## HI adsorbed on Rh(111) precovered with 1.9 (Cp) per nm², 1.57 nm² cell
rev-vdW-DF2 results
nearest surface Rh distance from adsorbate I: 2.64 Å
I–H bond distance in the adsorbate: 1.69 Å

## atomic I adsorbed on Al/Rh-terminated RhAl(110) precovered with 4.9 I per nm², supercell area of 1.01 nm²
rev-vdW-DF2 results
nearest surface Rh distance from adsorbate I: 2.75 Å
nearest surface Al distance from adsorbate I: 2.82 Å